First-principles data

crystal & symmetry & system & method & result & measured \\
\hline
Ti2CrRh & P4/mmm & - & LDA & density of electronic states g(E) within roughly 0.2 eV on either side of the Fermi level 0.768 states/eV per atom; average v$_F$ 3.265 10⁵ m/s; VRH shear modulus G 81.20 GPa; E$_{Hill}$ 216.1 GPa; elastic stiffness constant C$_{11}$ 332.2 GPa; elastic stiffness constant C$_{12}$ 167.3 GPa & - \\
α-zirconium monosilicide(110) slab & - & 6.6 Å film & HSE03 & calculated band gap 0.0 eV & bulk ZrSi (B27, Pnma): band gap 0 eV (metallic, no gap) \\
Mo3Rh & Pm-3n & - & PBEsol & Hill-averaged Poisson ratio 0.335; v$_L$ (polycrystal) 6.269 km s⁻¹; S-wave velocity of the polycrystalline material 3.120 km s⁻¹; Debye temperature (elastic) 423.4 K & - \\
SnGe$_3$Si & Cm, No. 8 & neutral vacancy on the germanium sublattice (next to 3 Si and 1 Sn), 30-atom cell & r2SCAN & mean radial shift ⟨Δr⟩ of the defect's first neighbours (negative if inward) -0.530 Å; largest displacement of a host atom 2.284 Å & - \\